Simulation summary

compound & symmetry & case & method & remark & result \\
\hline
TaPt$_{4}$S$_{6}$Se$_{4}$ & P3m1 & - & r2SCAN+rVV10 & - & density 8.030 g/cm³; mean distance to the nearest neighbour 2.450 Å; lattice constant a 3.578 Å; lattice constant c 27.40 Å; mean distance from the Pt site to its 6 nearest neighbours 2.430 Å \\
YTiAu6 & Pmm2 & - & r2SCAN+SOC & doubtful: it includes the strain energy of another functional's geometry & formation energy -0.56 eV per atom \\
Ag$_{2}$ZnBr$_{2}$I$_{2}$ & P1 & - & PET-OMat-S (machine-learned potential) & - & lowest optical phonon at the zone centre (negative if imaginary) 27.41 cm⁻¹ \\
RbBrF & I4/mmm & - & TM & - & volume 25.9 Å³ per atom \\
Ti$_{4}$InSnC$_{2}$ & P-6m2 & - & DFT (LDA) & - & density of states within about 0.2 eV of the Fermi level 0.382 states/eV per atom \\
Pb$_{5}$ZnSe$_{6}$ & C2/m & uniaxially strained by +2% along [001] & PET-OMAD-S (machine-learned potential) & - & volume 27.1 Å³ per atom \\
BaLaTe2F & P4/nmm & - & PET-MAD-S 1.6+D3(BJ) (machine-learned potential) & - & bulk modulus 41 GPa \\
Sc$_{8}$In$_{2}$AlGa & Imm2 & biaxially strained by +4.5% in the (100) plane & r2SCAN+SOC & - & density of states within about 0.4 eV of the Fermi level 1.074 states/eV per atom \\